Computed values

According to PBEsol ΔSCF on r2SCAN+rVV10 geometries, a Zr atom (in a molecule with no bond to the surface; bonded to 4 N) of intact adsorbed Zr(NMe2)4 on (101) surface of α-cristobalite SiO2 bearing 2.4 trimethylsiloxy and 2.4 OH groups per square nanometer (coverage 0.61 per nm²) (remark: its lab check passed, but had no case like this; one of several forms of this termination; its calibration, in a metal, may not carry over; less sure for a transition metal in a compound) has a Zr 3d5/2 core-level binding energy (CLBE, from the surface's pre-adsorption vacuum level, aligned to one measured peak) of 184.27 eV.
At the r2SCAN ΔSCF on r2SCAN+rVV10 geometries level, a surface Zr atom (bonded to 6 O, and to Cl of the adsorbate; 1.6 Å below the adsorbate-free surface's top heavy atom; one of 2 alike) beside intact adsorbed Cl2 on hydroxylated monoclinic ZrO2(-111), with 4.5 bridging OH per nm² (coverage 0.75 per nm²) (remark: its lab check passed, but had no case like this; its calibration, in a metal, may not carry over; at best metastable, as a reacted form is lower; a bond of the surface opens; less sure for a transition metal in a compound) shows a Zr 3d5/2 core-level binding energy (CLBE, from the surface's pre-adsorption vacuum level, aligned to one measured peak) of 185.88 eV.